Simulation summary

CuGaTeS [I2$_1$2$_1$2$_1$, orthorhombic], temperature: 600, bands: hse06, carriers: holes, doping: 19; AMSET without the carriers' screening of phonons (r2SCAN's bands fitted to HSE06's, with spin-orbit coupling); AMSET thermopower at 600 K for 10¹⁹ cm⁻³ hole doping: 340 μV/K; AMSET-calculated p-type power factor maximized over carrier concentration at 600 K: 21.8 μW/(cm K²); p-type PF_max (AMSET, best axis, 600 K): 27.8 μW/(cm K²); thermoelectric power factor (PF) anisotropy ratio, best/worst axis, with hole doping optimized for the best axis (AMSET, T = 600 K): 2.7; dimensionless figure of merit at 600 K, optimized over hole concentration, for an assumed phonon thermal conductivity: 0.61
BiZr$_2$O$_2$ [I4/mmm, tetragonal]; HSE06, intrinsic part, bands filled at 300 K; spin Hall conductivity (HSE06): 11 ħ/e S/cm; σ$_{SH}$ (HSE06, spin ∥ spin current): 67 ħ/e S/cm
α-GaN; r2SCAN+rVV10; K$_0$: 201 GPa [measured: bulk modulus = 187 GPa (wurtzite, high-pressure X-ray diffraction)]
Tl3AsSe3 [R3m], (10-11) surface; r2SCAN+rVV10; γ$_{surf}$: 0.3 J m⁻²
TaVC [P3m1, trigonal]; Eliashberg theory (on r2SCAN's linear response, with PBEsol's spin-orbit correction); γ (r2SCAN, with SOC correction if any): 2.30 mJ/(mol K²); r2SCAN superconducting critical temperature from the anisotropic Eliashberg equations with any spin–orbit coupling (SOC) correction applied: 0.0 K; electron-phonon coupling strength: 0.18; isotropic Eliashberg T$_c$: 0.0 K; λ$_{ep}$⟨(ħω)²⟩ in r²SCAN, including any correction for spin–orbit coupling: 240 meV²; α²F-weighted log-average phonon energy from r2SCAN, including any correction for SOC: 23.4 meV
W2O5 [Cmmm]; r2SCANh (remark: the magnetic order is undecided); maximum local magnetic moment: 0.21 μB; J$_s$: 0.00 T; ferromagnetic stabilization energy relative to the lowest competing magnetic order: -8 meV per magnetic atom
cristobalite-like GeSe$_2$ [I$\bar{4}$2d, tetragonal], wavelength: 980, thickness: 1500, diameter: 30, bias: 3, gap: HSE06, bands: hse06; a photodiode's simulation (drift-diffusion, with HSE06's gap and carriers and r2SCAN+rVV10's spectrum); QE at 980 nm: 0.00 %; product of 3 dB bandwidth and QE: 0.00 GHz
MnNi$_4$Zn$_3$ [R$\bar{3}$m, rhombohedral]; r²SCAN; shear modulus μ: 67 GPa; elastic modulus: 178 GPa
In2AlN3 [Cmc21], temperature: 300; HSE06; HSE06 BTE lattice thermal conductivity κ$_L$ in the best-conducting direction at 300 K: 56.32 W m-1 K-1; average isotopically pure lattice thermal conductivity at 300 K (BTE, HSE06): 53.11 W m-1 K-1; fraction of the scattering of heat-carrying phonons arising from four-phonon (4ph) processes in an HSE06 Boltzmann transport calculation at 300 K: 4.0 %; Λ$_{50}$ at 300 K (phonon BTE, HSE06): 404.0 nm; a-axis lattice thermal conductivity at 300 K (BTE, HSE06): 47.77 W m-1 K-1; HSE06 phonon thermal conductivity in the b direction at 300 K from Boltzmann transport theory: 54.36 W m-1 K-1
ZrGeTe$_4$ [Cmc2$_1$, orthorhombic]; r2SCAN+rVV10; κ$_L$ along a at 300 K (BTE, r2SCAN): 7.44 W m-1 K-1; lattice thermal cond. κ$_{latt}$ ∥ b (T = 300 K, r2SCAN, Boltzmann eq.): 1.03 W m-1 K-1; κ$_L$ along c at 300 K (r2SCAN-BTE): 2.70 W m-1 K-1; phonon mean-free-path at a normalised accumulated thermal conductivity of 0.5 at 300 K (Peierls–Boltzmann equation, r²SCAN): 50.3 nm; κ$_L$ (avg., isotopically pure, 300 K, r2SCAN-BTE): 3.80 W m-1 K-1; four-phonon scattering rate of heat-carrying phonons normalized to their total rate at 300 K (Boltzmann equation, r2SCAN functional): 5.0 %
BaSrNiWO$_6$ [F$\bar{4}$3m, cubic], temperature: 300, mass of: Sr, mass: 137.3; Boltzmann equation in r2SCAN+U, with Sr's mass set to 137.3; average phonon linewidth-to-frequency ratio at 300 K from the r2SCAN+U Boltzmann transport equation with the mass of one element modified: 4.19 %; relative coherence contribution to the lattice thermal conductivity at 300 K (BTE, r2SCAN+U, mass of one element modified): 18.85 %; 4ph share of the total scattering rate of heat-carrying phonons at 300 K (r2SCAN+U phonon BTE, mass substitution on one element): 30.8 %; Λ$_{50}$ at 300 K (phonon BTE, r2SCAN+U, mass of one element changed): 2.0 nm
Gd$_2$Mo$_4$O$_{15}$ [P$\bar{1}$, triclinic]; r2SCAN+U with independent particles and r2SCAN+U's gap, at 589 nm; birefringence Δn at 589 nm for a photon energy below the direct gap: 0.081; refractive index at 589 nm (for photon energies below the direct gap): 2.25